According to TASK, an O vacancy with 2 neighboring O replaced by 2 N, near the a-Al2O3/a-InGaZnO4 interface (1.2 Å into the a-Al2O3 from interface 1) (remark: one site in one model; one charge is only metastable; the glass itself may hold the carrier; includes a wider rearrangement of the stack; an unsure charge correction; the same calculation in HSE06 missed its lab check) has a transition level above valence band of amorphous InGaZnO4 (+5/+4) of -0.03 eV. According to ωB97M-V/SMD//B3LYP-D4, the third intermediate in the aqueous cleavage of the Si-N bond of SiF3-NHSi(NH2)3 (a cluster model of silicon nitride) by acid hydrolysis with H3O⁺ (3 further explicit waters, etchant at 1 mol/L, associative path; at this point: adduct) has a Si-N Wiberg bond order (bond to the leaving group) of 0.44, an intrinsic atomic orbital charge on the central Si of 2.02 e, an intrinsic atomic orbital charge on the leaving N of -0.97 e and a Si-O Wiberg bond order (new bond) of 0.70. At the r²SCAN+rVV10 level, TiSi2(C54)(001), rearranged from the bare surface, at 5.1 adsorbed F per nm² (periodic surface cell, 1.57 nm² in area) (remark: a rebuilt layer, which a real surface needn't reach; from a provisional projection) shows a mean ICOHP of the intact back bonds to Si, Ti before the modification (surface Ti bonded to 1 F of the added atoms) of -1.90 eV and a mean ICOHP of the intact back bonds to Si, Ti after the modification (surface Ti bonded to 1 F of the added atoms) of -1.41 eV. At the RPBE//rev-vdW-DF2 level, the reaction Rh(acac)(cod)* → Rh(CH3C(O)CHC(CH2)O)(cod)* + H* on Rh(111) precovered with 5.1 O per nm² (1.57 nm² cell, acac: acetylacetonate, cod: 1,5-cyclooctadiene) (remark: the reactant is unbound in this method, so this means little) shows an activation barrier from the adsorbed reactant of 0.50 eV. According to rev-vdW-DF2, the band of the rock of CH3 bonded to N (mixed with the antisymmetric N-C stretch of CH3 bonded to N; the 2nd highest in wavenumber of 3 such; 6 modes per cell) at the reacting site after the step Ti(NMe2)4 → Ti(NMe2)3* + NMe2* on bare (0001)-oriented Ru (computational cell 1.0 nm² in area) (remark: such values missed their lab check in r2SCAN+rVV10; the product may have lower forms) has a harmonic wavenumber (intensity-weighted mean) of 1105 cm-1. According to PBEsol + defect scattering theory, one extra Si atom in Ni2Al3 (P-3m1) (on an Al site, having kicked out the Al atom) (remark: not checked against measurements; less reliable, as a host atom has left its site) has a residual resistivity in the dilute limit (averaged over directions) of 6.66 μΩ cm per at.%. According to transition-state theory on r²SCAN on r²SCAN+rVV10 geometries, one HF molecule in amorphous GeO2 (remark: not checked against measurements; a learned potential made the glass; may hold only below about 10^1 Pa; uncertain by an order of magnitude or more; a real film may be far more permeable; in some cells a lower path may be missing, or the gas reacts beyond the saddle, or one of the path's saddles is unconfirmed, so the barrier may be too low) has a log10 of the permeability in mol/(m s Pa) (dilute gas, 25 °C, median over 5 cells) of -15.2. At the r²SCAN+rVV10 level, one N atom on free-standing monolayer 1H-MoS2 with O in place of one S of the upper face (at the transition state for passing through) shows a height above the sheet's mid-plane of -0.86 Å, a Bader charge of N of -1.26 e, a magnetic moment in the PAW sphere of N of 0.01 μB, a shortest distance from the guest N to the sheet's S of 1.66 Å, a shortest distance from the guest N to the sheet's Mo of 2.02 Å and a largest displacement of an atom of the sheet of 0.33 Å.